{"formula": "adsorbed SiClF on Si–Ti-terminated C54-TiSi₂(131) (lattice constants ordered a < b < c)", "xc": "RPBE//rev-vdW-DF2", "remark": "the same calculation in rev-vdW-DF2 missed its lab check; some starts fell apart, so it may be short-lived", "ΔE_form (ref. HF(g), SiH₄(g), HCl(g), H₂(g)) [eV]": -2.67}
{"formula": "TiBr₃ on Al-terminated γ-TiAl(110)", "xc": "optB88-vdW//rev-vdW-DF2", "remark": "the same calculation in rev-vdW-DF2 missed its lab check on binding energies", "Gibbs adsorption energy within the harmonic approximation at 200 °C and 10 Pa [eV]": -1.42, "Gibbs adsorption energy within the harmonic approximation at 300 °C and 10 Pa [eV]": -1.15, "Gibbs adsorption energy within the harmonic approximation at 400 °C and 10 Pa [eV]": -0.87}
{"formula": "amorphous SiO₂ with a surface OH density of 4.1 nm⁻²", "case": "etch step (*O)2SiF2 + CH3F(g) → (*O)SiF3 + *OCH3 (CH3F breaking the Si-O back bond; once the site has reacted with 1 HF), reacting Si: initial d(Si-F) = 1.57, 1.58 Å, d(Si-O) = 1.60, 1.61 Å, 1.61 Å bond broken, 1.45 nm² supercell", "xc": "r2SCAN+rVV10", "remark": "one patch of a glass that a learned potential made; one site of one small amorphous model; the surface is metastable, as it has a lower form; charges from the smooth valence density", "net atomic charge of the reacting Si in the TS from Bader analysis [e]": 3.29, "net atomic charge of the reacting O in the TS from Bader analysis [e]": -1.51, "net atomic charge of the reacting C in the TS from Bader analysis [e]": 0.06, "net atomic charge of the reacting F in the TS from Bader analysis [e]": -0.77}
{"formula": "Cu (111), bare", "case": "reaction Co(CO)3(NO) → Co(CO)3* + NO*, lateral cell area 0.88 nm², under 10 Pa of gas", "xc": "transition-state theory on r2SCAN+rVV10", "remark": "this method missed its lab check on sticking probabilities; a structure isn't fully relaxed; the product can fall back, so it assumes a further step that takes 1 s; with estimated vibrations", "log10(r_net / s⁻¹) per site at 150 °C, competing reactions neglected": 2.5, "log10(r_net / s⁻¹) per site at 250 °C, competing reactions neglected": -0.4, "log10(r_net / s⁻¹) per site at 350 °C, competing reactions neglected": -2.4, "log10(r_net / s⁻¹) per site at 450 °C, competing reactions neglected": -3.8}
{"formula": "an adlayer of Me-amd on Ni(111)", "case": "1.32 nm² cell, Me-amd: N,N'-dimethylacetamidinate", "xc": "rev-vdW-DF2", "remark": "a forced packing, past saturation", "work function Φ at 4.5 nm⁻² [eV]": 2.37, "average Bader charge per adsorbate at a coverage of 4.5 nm⁻² [e]": -0.51}
{"formula": "a-Ga₂O₃", "case": "Ga atom (neighbours O at 1.85, 1.86 and 1.87 Å; H at 1.93 Å; nearest metal Ga at 2.71 Å; 1.65 Å from the defect) at an O vacancy holding one H (charge 0; as H on metal; the missing O was bonded to 3 Ga; nearest metals Ga at 1.6 Å, Ga at 1.8 Å, Ga at 2.0 Å, Ga at 3.2 Å and Ga at 3.4 Å)", "xc": "DFT (r2SCAN)", "remark": "not checked against measurements; a learned potential made the glass; this method's Ga and In couplings were 30 to 70% too small in two measured radicals; the isotropic part lacks core polarization; this form is never the stable one in HSE06", "isotropic average Tr(A)/3 of the ⁶⁹Ga hyperfine tensor [MHz]": 1204, "principal ⁶⁹Ga hyperfine coupling constant of smallest magnitude [MHz]": 1159, "⁶⁹Ga hyperfine tensor eigenvalue of second-largest magnitude [MHz]": 1162, "largest-magnitude ⁶⁹Ga A-tensor principal component [MHz]": 1290}
{"formula": "amorphous InGaZnO4 of low density (5.24 g/cm³)", "case": "Zn atom (bonded to 4 O; 3.00 Å from the defect) at an O vacancy holding two H (charge +2; as one H on metal and a hydroxyl; the missing O was bonded to 2 In and 2 Zn; nearest metals Zn at 1.9 Å, Zn at 2.0 Å, In at 2.3 Å, In at 2.7 Å and Ga at 3.5 Å)", "xc": "LAK on r2SCAN geometries", "remark": "such values missed their lab check; a learned potential made the glass", "⁶⁷Zn NQCC (C_Q) [MHz]": 33.7}
{"formula": "surface reaction MoOCl₄_ads → MoCl₄_ads + O_ads on Mo(110) with 5.3 × 10¹⁴ cm⁻² of preadsorbed Cl", "case": "lateral cell area: 1.12 nm²", "xc": "harmonic transition-state theory on optB88-vdW//rev-vdW-DF2", "remark": "the same calculation in rev-vdW-DF2 missed its lab check on clean surfaces' barriers; the saddle has no imaginary mode on a rigid slab; the layer rearranges into a higher form than its reference, and a lower one may exist; the barrier may be too low, as DFT didn't follow the whole path", "common logarithm of the reaction probability per surface collision from the gas phase at 300 °C, layer blocking not included": 0.0}
{"formula": "P at the Σ9 (114)[1-10] symmetric tilt grain boundary in fcc Ir", "case": "substituting for Ir 0.6 Å from the boundary plane, one solute atom per 1.25 nm²", "xc": "DFT (r2SCAN)", "remark": "this method missed its lab check; the solute relaxes over 1 Å off that site", "segregation energy relative to a substitutional site in bulk Ir (negative = favorable segregation) [eV]": -2.23}
{"formula": "baddeleyite (zirconia)", "case": "Ga incorporated on the Zr sublattice, q = -1, w/o free-carrier scattering, directional avg.", "xc": "PBEsol (partly with r2SCAN force constants) + T-matrix and Boltzmann transport", "remark": "the same calculation in r2SCAN missed its lab check on dopants that give free carriers; the defect's scattering is probably a little low; the host's anharmonic force constants fit less well than usual", "defect concentration for a 10% reduction in lattice thermal conductivity at 300 K [cm^-3]": 6.7e+19}
{"formula": "a single W adatom on Ru(0001) with Al in a quarter of its top layer", "xc": "transition-state theory on r2SCAN+rVV10 with PBEsol's prefactor", "remark": "not checked against measurements; the slab's magnetism may be an artefact; the added element's arrangement is assumed", "hopping rate per path in the easiest direction at 25 °C [s⁻¹]": 3.1e-15, "hopping rate per path in the easiest direction at 100 °C [s⁻¹]": 8.2e-10, "hopping rate per path in the easiest direction at 250 °C [s⁻¹]": 0.0013, "hopping rate per path in the easiest direction at 400 °C [s⁻¹]": 3.4}
{"formula": "amorphous Si₃N₄ surface with 4.3 NH₂ nm⁻² and 4.3 NH nm⁻²", "case": "reaction N-H* + HfCp(NMe2)3 → N-Hf(C5H5)(NMe2)2* + HNMe2 (HfCp(NMe2)3 = (cyclopentadienyl)tris(dimethylamido)hafnium) at a full inhibitor layer of methanesulfonic acid (bound by MeSO3H + NH2* → CH3SO3* + NH3; 3.4 per nm²), lateral cell area 1.16 nm², under 10 Pa of gas", "xc": "transition-state theory on r2SCAN+rVV10", "remark": "not checked against measurements; a spectator ligand has slipped on or left its metal; from a constrained structure, not a true saddle; its edge-sharing tetrahedra may be unusually reactive; one patch of a glass that a learned potential made; the slab has a lower form; with estimated vibrations", "log10(r_net / s⁻¹) per site at 150 °C, competing reactions neglected": -25.1, "log10(r_net / s⁻¹) per site at 250 °C, competing reactions neglected": -21.2, "log10(r_net / s⁻¹) per site at 350 °C, competing reactions neglected": -18.4}